Calculated properties

Formula	Space group	Case	Method	Result
zinc germanium nitride	P-6m2, no. 187	-	vdW-DF	ΔE_f 0.53 eV per atom
ordered TiGa0.5Al0.5	Cmmm, no. 65	under biaxial strain of +0.75% in the (100) plane	PBEsol	DOS within ~0.2 eV of E_F 0.833 states/eV per atom; ⟨v_F⟩ 3.257 10⁵ m/s; E_strain 0.898 meV/atom; avg. in-plane stress (+ = tension) 1.760 GPa